First-principles data

MgSSe$_{2}$TeZn$_{3}$ (Cm) was studied in HSE06 hybrid DFT, where its hole effective mass (harmonic mean over directions) equals 0.367 m_e and its E$_{mix}$ (ref. MgZn$_{3}$Se$_{2}$Te$_{2}$ and MgZn$_{3}$Se$_{2}$S$_{2}$, both Cmm2) equals 16.12 meV atom⁻¹.